DFT results

Task: estimate the r2SCAN+rVV10 result for tetragonal (P42/nmc) Hf0.5Zr0.5O2 with Zn on 3.12% of the cation sites and compensating vacancies on 1.56% of the O sites (clamped to the polar phase's (001) plane at 0% biaxial strain, in its own lowest orientation, one quasi-random Zr16Hf15ZnO63 cell).
Answer: mean Born dynamical charge of Zn 2.30 e, mean Born dynamical charge of Hf 5.25 e, mean Born dynamical charge of Zr 5.36 e and mean Born dynamical charge of O -2.65 e

Q: What does rev-vdW-DF2//r2SCAN+rVV10 give for the reaction O-H* + MoCl5 → O-MoCl4* + HCl at a full inhibitor layer of aniline (bound by aniline + OH* → C6H6N* + H2O; 3.9 per nm²), less one molecule per cell, on amorphous Ta2O5 with 4.7 OH/nm² (1.27 nm² periodic slab model) (remark: not checked against measurements; one patch of a glass that a learned potential made; the adsorbed precursor is ionized, so this holds only at about one per cell; the slab has a lower form)?
A: The activation barrier relative to the adsorbed state is 0.92 eV.

Task: estimate the r2SCAN-D4/SMD//B3LYP-D4 result for the aqueous cleavage of the Si-Si bond of SiH-Si at a corner of a ten-atom cage cut from silicon and capped with H, as on a (111) face (a cluster model of silicon) by F⁻ (with 3 extra explicit water molecules and 1 M etchant, via an associative route other than the lowest route identified) (remark: this method missed its lab check; rough, as a constrained structure stands in for a saddle).
Answer: Gibbs free energy of activation ΔG‡ at 25 °C for the greatest climb from the reactants or any previously reached minimum 109.5 kJ mol⁻¹

Q: What does r2SCAN give for an O atom (bonded to 2 In, 1 Ga and 1 Zn; 2.79 Å from the defect) at interstitial H (charge -1; as a hydroxyl; nearest metals Zn at 2.4 Å, Zn at 2.4 Å, In at 2.7 Å, In at 2.7 Å and Ga at 2.7 Å) in a-In–Ga–Zn–O with cation ratio In:Ga:Zn = 5:1:3 (remark: not checked against measurements; a learned potential made the glass; it may ionize in a larger cell; metals trap two of the electrons, and in HSE06 such forms are almost never as stable as charge +1; without the cell's charged background, about 0.2 eV higher per unit of positive charge; with the core hole its sign may differ)?
A: The initial-state O 1s binding energy relative to the average for oxygen in the defect-free film is 0.68 eV and the initial-state ΔBE(O 1s) vs. the same atom without the defect is 0.05 eV.

Task: estimate the r2SCAN result for the 36 Zn atoms in amorphous indium zinc oxide with an atomic In:Zn ratio of 1:1 (quenched structure 1, no defects) (remark: not checked against measurements; a learned potential made the glass).
Answer: site-averaged Zn 1s binding energy shift ΔE_B neglecting final-state effects for the 33 atoms with a first coordination shell of 4 O, relative to the overall Zn average 0.00 eV and site-averaged Zn 1s binding energy shift ΔE_B neglecting final-state effects for the 3 atoms with a first coordination shell of 5 O, relative to the overall Zn average -0.04 eV

Task: estimate the PBE0-D3(BJ)//ωB97X-D3(BJ) result for the gas-phase dissociative electron attachment e⁻ + BH2(NHtBu) → BH(NHtBu) + H⁻ (remark: not checked against measurements).
Answer: thermodynamic threshold (T = 0 K) 3.71 eV

Task: estimate the PBEsol on HSE06 geometries result for a complex of Ti incorporated on the Si sublattice and a Si vacancy (TiSi–VSi) in 4H-carborundum (4H polytype, charge -2, spin 1, on the hexagonal site of Si and the quasi-cubic site of Si, about Cs symmetry, nucleus: Ti with 4 C at 1.85 to 2.10 Å, part of the defect, 4.4 Å from the atom with the most spin).
Answer: N↑ − N↓ in the atom's Voronoi cell 0.001 electrons

Q: What does r2SCAN+rVV10 on rescaled PBEsol geometries give for the step edge parallel to [001] between (110) terraces of W (wolfram) (space group Im-3m) (obtained from the unreconstructed stepped (210) surface with single-layer steps and 6.7 Å terraces) (remark: such dipoles came out smaller than the few measured ones)?
A: The step-induced dipole moment μ per edge repeat (μ > 0 lowers the work function) is 0.337 D.

Task: estimate the r2SCAN result for a complex of N incorporated on the O sublattice and Y incorporated on the Hf sublattice (NO–YHf) in monoclinic hafnium dioxide (space group P21/c) (charge +4, at a 3-fold site of O, C1 symmetry, atom: the defect's N, with 2 O, 2 Hf and 1 Y as neighbours).
Answer: ω_E (stiffest axis, all other atoms clamped) 1056 cm^-1, Einstein wavenumber along the intermediate principal axis (all other atoms fixed) 961 cm^-1 and Einstein wavenumber along the softest principal axis (all other atoms fixed) 461 cm^-1

Q: What does detailed balance with unit sticking on optB88-vdW//rev-vdW-DF2 give for C2H4 adsorbed on Cu(111) (remark: the same calculation in rev-vdW-DF2 missed its lab check on binding energies)?
A: The desorption rate constant at 200 °C, log10(k/s⁻¹) is 11.6, the desorption rate constant at 300 °C, log10(k/s⁻¹) is 12.2 and the desorption rate constant at 400 °C, log10(k/s⁻¹) is 12.6.

Q: What does transition-state theory on r2SCAN+rVV10 give for the reaction Mo(MeCp)(CO)2(NO) → O* + C8H7MoNO2* (Mo(MeCp)(CO)2(NO) = dicarbonyl(methylcyclopentadienyl)(nitrosyl)molybdenum) at a full inhibitor layer of bis(dimethylamino)dimethylsilane (bound by SiMe2(NMe2)2 → SiC4H12N* + C2H6N*; 1.1 per nm²) on pristine (100) surface of TiN (1.78 nm² slab cell, gas phase at 10 Pa) (remark: not checked against measurements; from a constrained structure, not a true saddle; its electronic state is in doubt; the rate leaves out the wait in a deeper state, so may be far too fast; the top may be a constrained point on the way into the layer; with estimated vibrations)?
A: The Arrhenius E_a of the reaction from the adsorbed state at 250 °C is 1.08 eV, the log10 A (s⁻¹), reaction from the adsorbed state, 250 °C is 13.5, the log k (base 10, k in s⁻¹) for the surface reaction from the adsorbed state at 250 °C is 3.1, the log10 of the rate constant of the reverse reaction in s⁻¹ at 250 °C is -11.5 and the log10 of the reaction probability per surface collision at 250 °C is -3.0.

Q: What does r2SCAN+rVV10 give for the reaction Si-O + H2 → Si-H + H-O of one molecule with one Si-O bond in Si2N2O glass (molecular precursor state at one scissile bond of 1.63 Å, chosen for a low-energy TS, Si to be attacked linked to 3 O and 1 N, leaving-group O linked to 2 Si at 120° to that bond) (remark: a learned potential made the glass)?
A: The Si(attacked)–O(leaving) distance is 1.63 angstrom, the distance between the attacked Si and the attacking H of the molecule is 3.17 angstrom, the distance between the molecule's attacking and transferred hydrogen atoms is 0.75 angstrom and the distance d(O–H) between the leaving and transferred atoms is 2.71 angstrom.